First-principles data

* gallium(III) phosphide (GaP), point defect Hg_Ga, most favourable atomic arrangement for each defect charge: DFT-HSE06 (remark: not checked against measurements) (0/-) defect level above the top of the valence band 0.14 eV, pressure derivative of the (0/-1) level position above the valence-band maximum -2 meV/GPa, pressure coefficient of the (0/-1) transition level relative to the conduction band, as depth below the CBM -18 meV/GPa
* amorphous In-Ga-Zn-O (In:Ga:Zn = 5:1:6), In atom (bonded to 5 O; 2.95 Å from the defect) at interstitial H (charge +1; as a hydroxyl; nearest metals Zn at 2.4 Å, Ga at 2.5 Å, In at 2.7 Å, In at 2.7 Å and In at 3.0 Å): HSE06 on r²SCAN geometries (remark: such values missed their lab check, which had only other elements; a learned potential made the glass; includes a lasting rearrangement of the glass) ¹¹⁵In NQCC (C_Q) 279 MHz
* alpha-aluminium oxide in R-3c, C_Al-Si_Al associate, charge -1, spin 1/2, about C1 symmetry, nucleus: O with 1 Si at 1.63 Å and 2 Al at 1.84 to 1.85 Å, 2.48 Å from the atom with the most spin: DFT-HSE06 atomic p spin population ρ_p (PAW sphere) 0.015 electrons
* gaseous AlMe(OAc), name: (acetato)(methyl)aluminium: G0W0@ωB97X-D3(BJ)//ωB97X-D3(BJ) (remark: not checked against measurements) binding energy of occupied level 13, counted from the highest, with levels of like energy grouped 21.8 eV, binding energy of occupied level 14, counted from the highest, with levels of like energy grouped 25.0 eV, binding energy of occupied level 15, counted from the highest, with levels of like energy grouped 31.0 eV, binding energy of occupied level 16, counted from the highest, with levels of like energy grouped 34.3 eV
* alpha-SnO in P4/nmm, vacancy of Sn next to interstitial H, charge -1, C1 but nearly Cs symmetry: RPBE at r²SCAN's lattice H–O bond length at the defect 0.979 Å, d(H···O) from the defect H to the closest acceptor it faces 2.293 Å
* rutile titania in P4_2/mnm, point defect V_Ti, N↑ − N↓ equivalent to 2 μB at q = 0 and 1 μB at q = -1: DFT-HSE06 (remark: one charge is never the lowest (negative U); depends on the cell's size; the host also self-traps holes; such energies were too low in their lab check) vertical photoionization energy for hole emission from charge state 0 3.11 eV
* free-standing (100) slab of polar orthorhombic (Pca21) Hf0.5Zr0.5O2 with 6 cation layers, polar axis c, Hf and Zr in alternate planes, 1×2 cell, bare, doped with 2 N for O and 1 O vacancy per 51 Å² cell, dopants in the second cation layer at the face with the lower vacuum level before doping: r²SCAN+rVV10 (remark: not checked against measurements) mean change on doping in the bond vectors of cation layer 1, counted from the face with the higher vacuum level before doping 0.01 Å, mean change on doping in the bond vectors of cation layer 2, counted from the face with the higher vacuum level before doping 0.03 Å, mean change on doping in the bond vectors of cation layer 3, counted from the face with the higher vacuum level before doping 0.05 Å, mean change on doping in the bond vectors of cation layer 4, counted from the face with the higher vacuum level before doping 0.17 Å, mean change on doping in the bond vectors of cation layer 5, counted from the face with the higher vacuum level before doping 0.50 Å, mean change on doping in the bond vectors of cation layer 6, counted from the face with the higher vacuum level before doping 0.61 Å
* Pt(MeCp)Me3 adsorbed on a free monolayer of WSe2, intact molecule, surface coverage 0.66 nm^-2: r²SCAN+rVV10 energy cost of deforming the surface to its adsorbed geometry 0.00 eV, ΔE_def of the adsorbate 0.01 eV, adsorbate-surface interaction energy E_int at the adsorbed geometry -0.57 eV, ΔE_c,nl on adsorption (nonlocal dispersion term) -0.47 eV
* Cl-modified Al(110) (1.1 Cl nm⁻² added to the bare surface), recoil ejection of Cl from the surface, outermost Cl coordinated to 1 Al of the surface, kicked straight out along the normal, lateral cell area 0.90 nm², 0 K: PBEsol on r²SCAN geometries (remark: the same calculation in r2SCAN missed its lab check on differences between elements' cohesive energies) ΔE for removal of neutral Cl to infinity (all atoms frozen) 3.97 eV
* interstitial O near the interface of amorphous HfO2 on amorphous Al2O3, 5.1 Å into the amorphous Al2O3 from interface 2, bonded to 2 O at charge +2, bonded to 3 Al at charge -2: HISS (remark: one site in one model; includes a wider rearrangement of the stack; the defect moves or rebonds away from this site; not converged with the cell's size; the same calculation in HSE06 missed its lab check) effective Hubbard correlation energy U of the defect at charge -1 -1.75 eV
* α-cristobalite SiO2 cut along the (101) plane and hydroxylated to 4.9 Q³ Si–OH groups per nm², etch step (*O)SiF3 + HCOOH(g) → *OH + SiF3(OCHO)(g) (HCOOH breaking the last Si-O back bond; once the site has reacted with 2 HF), computational cell spanning 1.63 nm² in the surface plane: rev-vdW-DF2//r²SCAN+rVV10 (remark: r2SCAN+rVV10 missed its lab check on barriers; a higher saddle may lie on the way; the saddle covers only a later part of the step; the saddle may be that of another motion) reaction barrier measured from the adsorbed initial state 1.07 eV, transition state energy E_TS referenced to the free reactants 0.37 eV, ΔE_overall (maximum of later-state minus earlier-state energy, incl. desorption) 1.20 eV
* bare cubic TaN(100), distorted, Cl atom (bonded to Mo) of intact adsorbed MoCl5, coverage 0.65 per nm²: r²SCAN ΔSCF on r²SCAN+rVV10 geometries (remark: its lab check passed, but had no case like this; the thin slab distorts; the surface is metastable, as it has a lower form; may be in another magnetic state; the slab is probably too thin, so it may be 0.4 eV off) E_B(Cl 2p3/2) (E_F = 0, calibrated to one experimental line) 197.32 eV
* N_O defect near the interface between amorphous HfO2 and the amorphous In3GaZn2O8 beneath it, at a depth of 0.5 Å in amorphous HfO2 from interface 1, with 2 Hf, 1 In and 1 Zn nearest neighbors: HISS (remark: one site in one model; includes a wider rearrangement of the stack; not converged with the cell's size; the same calculation in HSE06 missed its lab check) effective Hubbard correlation energy U of the defect at charge +4 1.56 eV, effective Hubbard correlation energy U of the defect at charge +3 -1.67 eV, effective Hubbard correlation energy U of the defect at charge +2 0.44 eV, effective Hubbard correlation energy U of the defect at charge +1 0.52 eV
* gas-phase oxidative addition MoHCp(CO)2 + Si2H6 → MoH(SiH3)2Cp(CO)2: transition-state theory with Eckart tunneling on ωB97M-V//ωB97X-D3(BJ) (remark: this method missed its lab check on rates; overstated, as the saddle lies below the reactants; may be far slower at low pressure) log10 of the high-pressure-limit rate constant (cm³ molecule⁻¹ s⁻¹) at 100 °C -11.0, log10 of the high-pressure-limit rate constant (cm³ molecule⁻¹ s⁻¹) at 200 °C -11.8, log10 of the high-pressure-limit rate constant (cm³ molecule⁻¹ s⁻¹) at 300 °C -12.3, log10 of the high-pressure-limit rate constant (cm³ molecule⁻¹ s⁻¹) at 400 °C -12.7
* gas-phase ion-pair formation e⁻ + PtCl2(tmeda) → PtCl(tmeda)⁺ + Cl⁻ + e⁻, tmeda: tetramethylethylenediamine: r²SCAN-D4//ωB97X-D3(BJ) (remark: not checked against measurements) thermochemical onset at 0 K 6.34 eV
* the aqueous cleavage of the Si-O bond of Si(NH2)2(OH)-OSiH3 (a cluster model of silicon oxynitride) by water (helped by NH3), 3 further explicit waters, etchant at 1 mol/L, an alternative to the lowest path found, associative path: ωB97M-V/SMD//B3LYP-D4 (remark: this method missed its lab check) activation free energy at 25 °C (largest rise from the reactants or any earlier minimum) 78.4 kJ mol⁻¹
* antiferrodistortive strontium titanium oxide, point defect Os_Ti, charge +2, spin 1, about C1 symmetry, nucleus: Ti with 6 O at 1.88 to 2.01 Å, 3.94 Å from the atom with the most spin: DFT-HSE06 (remark: not checked against measurements; some of the distortion may be the host's own) e²qQ/h of ⁴⁷Ti 9.70 MHz, EFG asymmetry parameter η 0.87
* antiparallel bilayer of GaSe-type AlTe in AbbA AccA stacking, registry given bottom first, anions in caps: HSE06-D3(BJ) on r²SCAN+rVV10 geometries (remark: not checked against measurements; sensitive to the layer spacing, which this method didn't relax) ΔE relative to AbbA BaaB stacking 126.52 meV per unit cell
* amorphous In-Ga oxide (In:Ga = 3:1), O atom (neighbours Ga at 1.87 Å (which has 4 O), Ga at 1.92 Å (4 O), In at 2.33 Å (6 O), In at 2.34 Å (5 O); 2.58 Å from the defect) at an O vacancy (charge +2; the missing O was bonded to 2 In and 2 Ga; nearest metals Ga at 2.2 Å, Ga at 2.3 Å, In at 2.3 Å, In at 2.4 Å and Ga at 3.6 Å): LAK on r²SCAN geometries (remark: such values missed their lab check; a learned potential made the glass) C_Q(¹⁷O) 3.34 MHz, EFG asymmetry parameter η 0.12
* SiH3N(CH3)2 adsorbed on Si-terminated IrSi(011) (b < a < c) precovered with 5.1 F nm⁻², 1.57 nm² of surface per periodic cell: optB88-vdW//rev-vdW-DF2 (remark: the same calculation in rev-vdW-DF2 missed its lab check on clean surfaces; it may split as it lands; a pose with a barely broken bond is lower; an adsorbed state may be short-lived) change in E_ads with respect to the pristine surface (positive = less strongly bound) 0.24 eV
* W in place of an interfacial Ni atom in the NiAl(110)/Ru(0001) coincidence cell, 0.93 nm² of interface per solute atom, supercell with 8:15 surface cells, rotation angle 30°, in-plane strains in Ru of -0.2% and -2.2%: DFT-PBEsol (remark: the same calculation in r2SCAN missed its lab check; an idealized interface, with no sites tried inside the Ru; the conductor would break within itself first) Rice-Wang change in cleavage work per impurity atom (negative when embrittling), impurity left on the Ru side of the cleaved interface 1.20 eV
* amorphous In-Zn oxide (In:Zn = 5:1), O atom (bonded to 3 In and 1 Zn; to 4 In without the defect; 2.92 Å from the defect) at an O vacancy (charge +2; the missing O was bonded to 4 In; nearest metals In at 2.0 Å, In at 2.5 Å, In at 2.9 Å, In at 3.0 Å and Zn at 3.2 Å): DFT-r2SCAN (remark: such values missed their lab check; a learned potential made the glass; includes a lasting rearrangement of the glass) C_Q(¹⁷O) -3.40 MHz, EFG asymmetry parameter η 0.19
* reaction Ni(Me-amd)2* → Ni(CH3NC(CH3)NCH2)(Me-amd)* + H* on Al/Ni-terminated NiAl(110) precovered with 11.0 H per nm², 1.64 nm² cell, Me-amd: N,N'-dimethylacetamidinate: r²SCAN+rVV10//rev-vdW-DF2 (remark: the same calculation in rev-vdW-DF2 missed its lab check on clean surfaces' barriers; the clean surface was searched harder than the layer) ΔΔE_TS (covered − clean, each vs. gas phase) 1.08 eV
* wurtzite-phase Al0.67Sc0.33N(0001) layer between two molybdenum (110) contacts held at the same potential, 8 cation planes thick, ordered alloy with zigzag chains of the rarer cation, bcc Mo strained to fit the film, abrupt single-domain model, with 1/3 N removed for each outermost cation at its top interface, polarized away from the top interface, at the interface that the polarization points toward: r²SCAN+rVV10 (remark: not checked against measurements) areal density of Sc(film)–Mo(electrode) contacts 15.7 per nm², length of the shortest contact between scandium in the film and molybdenum in the electrode 2.78 Å, ⟨d⟩ of Sc(film)–Mo(electrode) contacts 3.43 Å
* free-standing (001) slab of polar orthorhombic (Pca21) ZrO2 with 6 cation layers, bulk P ∥ c, 1×2 cell, 3 × [OH⁻(ads) on the +P face, H⁺(ads) on the −P face] per 53 Å² cell: r²SCAN+rVV10 (remark: not checked against measurements; includes the effect of the field from its faces' net charge; rough, as the bare film leaves this phase) reaction energy ΔE per +/− charge pair deposited on the surfaces of the adsorbate-free slab, with H2O as reactant (negative if downhill) -1.711 eV
* bond-breaking step Si2H6* → SiH3SiH2* + H* on fluorine-precovered molybdenum (110), 7.1 F nm⁻², 1.12 nm² of surface per periodic cell: harmonic transition-state theory on rev-vdW-DF2 (remark: this method missed its lab check on clean surfaces' barriers; the layer rearranges into a higher form than its reference, and a lower one may exist; an adsorbate has partly split; an adsorbed state may be short-lived; it may split as it lands) log10 of the forward rate constant in s⁻¹ at 200 °C 11.8, log10 of the forward rate constant in s⁻¹ at 300 °C 12.1, log10 of the forward rate constant in s⁻¹ at 400 °C 12.3
* surface reaction Ru(acac)3(ads) → Ru(acac)2(ads) + acac(ads) on Ru(10-15) at an initial B coverage of 10.6 nm⁻², 1.69 nm² cell, acac: acetylacetonate: RPBE//rev-vdW-DF2 (remark: the surface itself rearranges; the search may have missed a lower arrangement of the layer; the clean surface was searched harder than the layer; DFT didn't follow the whole path; it binds differently on the clean surface) ΔΔE_TS (covered − clean, each vs. gas phase) 1.19 eV
* aluminum nitride (AlN), O_N-Zr_Al associate, charge -1, spin 1/2, about Cs symmetry, nucleus: Al with 3 N at 1.93 to 1.96 Å, 2.7 Å from the atom with the most spin: DFT-HSE06 ²⁷Al C_Q -10.8 MHz, EFG asymmetry parameter η 0.39, Voronoi spin population of the atom 0.090 electrons, PAW-sphere s spin population of the atom -0.008 electrons, atomic p spin population ρ_p (PAW sphere) 0.003 electrons, d-orbital spin population in the atom's PAW sphere 0.011 electrons
* amorphous oxide of In and Zn in the atomic ratio 1:3, hydroxyl's H at an O vacancy holding two H (charge +2): DFT-r2SCAN (remark: such values missed their lab check, which had only other elements; a learned potential made the glass) avg. absolute ²H QCC (C_Q, 7 sites) 0.248 MHz, min abs(C_Q) for ²H over 7 sites 0.171 MHz, highest absolute value of C_Q(²H) across 7 sites 0.295 MHz, ²H NQCC (C_Q) magnitude scatter (1σ, N = 7 sites) 0.046 MHz
* NbAs in I41md, free-standing 0.69 nm thick (100) film, 4 atomic layers, with 2.4 F atoms/nm² adsorbed in an ordered layer on the top face: RPBE on rescaled r²SCAN geometries (remark: a slightly lower magnetic state may exist) N(E_F) per atom of the conductor 0.725 states/(eV atom)
* a-Ga2O3, Ga atom (bonded to 5 O at 1.88 to 2.00 Å) (the lower in coupling of 2 such), quenched sample no. 5, free of defects: HSE06 on r²SCAN geometries (remark: such values missed their lab check; a learned potential made the glass) C_Q (e²qQ/h) of ⁷¹Ga 20.2 MHz
* Si2N2O in Cmc21, Ni on Si's site, charge -1, spin 3/2, about C1 symmetry, nucleus: Si with 1 O at 1.59 Å and 3 N at 1.73 to 1.74 Å, 3.15 Å from the atom with the most spin: DFT-HSE06 (remark: the isotropic part lacks core polarization) isotropic hyperfine interaction with the ²⁹Si nucleus -4.70 MHz, anisotropic ²⁹Si hyperfine constant b (A∥ = a + 2b) -1.01 MHz